DFT results

disordered RuO2 on Ru(0001) with an OH density of 3.8 nm⁻² (ruthenium native-oxide model), reaction HfCl4 → HfCl3* + Cl*, 1.57 nm² cell by optB88-vdW//r2SCAN+rVV10 (remark: r2SCAN+rVV10 missed its lab check on barriers; from a constrained structure, not a true saddle; includes a change of the surface's moments; its electronic state is in doubt; one patch of a glass that a learned potential made) -> activation barrier from the adsorbed state 0.05 eV